At the HSE06+D3 level, Ge2H6O2S (Cmcm) shows a theoretical band gap of 4.23 eV.
According to DD-r²SCANH, Sr3Al3Si2NbO14 (P321) has a theoretical band gap of 7.25 eV.
According to evGW0@r²SCAN, SnTeS4 (P-1) (P-1 ordering, 50% unlike pairs) has a theoretical band gap of 1.90 eV.
According to DFT (PBEsol), Fe2CrCSn (P4/mmm) (-2% biaxial strain in the (001) plane) has a theoretical band gap of 0.00 eV.
According to HSEsol, SrCr2O5 (P2_1/m) has a theoretical band gap of 2.25 eV.
At the r²SCAN-L level, cubic niobium stannide (-1% biaxial strain parallel to (110)) shows a theoretical band gap of 0.00 eV. In experiments on unstrained Nb3Sn (A15, Pm-3n), the band gap is 0 eV (a metal, no gap).
At the HSE06 hybrid DFT level, Cd5SSeTe3 (R3m) (R3m order with 29% unlike pairs) shows a theoretical band gap of 1.02 eV.
At the DFT (PBEsol) level, Ag2Al (Cmmm) (uniaxial strain ∥ [010]: +1%, transverse dimensions constant) shows a theoretical band gap of 0.00 eV.
According to r²SCAN+D3(BJ), 1T-MoS2 (P-3m1) (at 1 GPa) has a theoretical band gap of 0.00 eV.
At the vdW-DF2 level, ZnCoTe2 (P-4m2) shows a theoretical band gap of 0.25 eV.
At the DFT (PBEsol) level, Mg2CuGaSe4 (C2) shows a theoretical band gap of 0.97 eV.
At the SCAN0 level, AgCuHgSiSe4 (I-4) shows a theoretical band gap of 1.62 eV.
At the r²SCAN+rVV10 level, Ti3Cr2 (I4/mmm) shows a theoretical band gap of 0.00 eV.
At the r2SCAN meta-GGA level, Al2B6N5P3 (P3m1) (-2% uniaxial strain along [1-100]) (remark: doubtful: the gap is so narrow that the bands may be crossed or inverted) shows a theoretical band gap of 0.08 eV.
According to SCAN, HfCu2Zn (P4/mmm) (same cell size and shape as TiCu2Zn) has a theoretical band gap of 0.00 eV.
At the HSE06 hybrid DFT level, MgCd3Ga5 (Fmm2) ([100]–[001] shear strain: +2.4%) shows a theoretical band gap of 0.00 eV.
According to r²SCAN+rVV10, Co3Pd2Ge3 (P3m1) has a theoretical band gap of 0.00 eV.
According to HSE06 hybrid DFT, Ba3SrTi4O10 (I4/mmm) has a theoretical band gap of 0.00 eV.
According to HSE06 hybrid DFT, Ag3CuIn4Te8 (P-4) has a theoretical band gap of 0.97 eV.
At the HSEsol level, TiSe5 (Cmcm) (-1.2% biaxial strain parallel to (010)) shows a theoretical band gap of 0.00 eV.
At the r2SCAN meta-GGA level, In6BAsP2Sb4 (Cm) shows a theoretical band gap of 0.00 eV.
According to HSE06 hybrid DFT, Pt3Cu4 (R3m) (-2% biaxial strain parallel to (0001)) has a theoretical band gap of 0.00 eV.
At the HSE06 hybrid DFT level, RhGeS (P2_1/c) (same cell size and shape as RhSnS) shows a theoretical band gap of 0.23 eV.
At the HSE06 hybrid DFT level, AgZnGa2 (Cmcm) shows a theoretical band gap of 0.00 eV.
According to HSE12, PbHOBr (P6_3mc) has a theoretical band gap of 4.26 eV.
According to HSE03, B8 beryllium telluride (at 10 GPa) has a theoretical band gap of 0.00 eV. In experiments on BeTe (zinc blende, F-43m) at ambient pressure, the band gap is 2.8 eV (300 K, indirect, optical reflection).
According to HSE06+D3(BJ), C10H6N2O4 (P-1) (at 1.5 GPa) has a theoretical band gap of 2.87 eV.
According to PBEsol+D3(BJ), Sb3GaN4 (P3m1) has a theoretical band gap of 0.48 eV.
At the B3PW91 level, KNbO3 (Amm2) shows a theoretical band gap of 3.64 eV.
According to GW (G0W0 from r²SCAN), Ag7Zr6F31 (R-3) (-1% uniaxial strain along [11-20]) has a theoretical band gap of 5.81 eV.
At the DFT (PBEsol) level, C6H28N6S6Sn2 (P-1) shows a theoretical band gap of 2.77 eV.
According to HSE06 hybrid DFT, NiCu3InBi (P3m1) has a theoretical band gap of 0.00 eV.